Simulation summary

Formula & Symmetry & System & Theory & Result & experiment \\
\hline
As1 Ga1 Ir2 & P-6m2, hexagonal & - & PET-OMAD-S (machine-learned potential) & lowest zone-center optical phonon frequency (negative if imaginary) 84.99 1/cm & - \\
HfO2 & P42/nmc & at 5 GPa & DFT (PBE) & lowest zone-center optical phonon frequency (negative if imaginary) 86.08 1/cm; direction-averaged optical dielectric constant 5.050 & HfO2 (phase not stated) at ambient pressure: electronic permittivity 4 (from refractive index squared) \\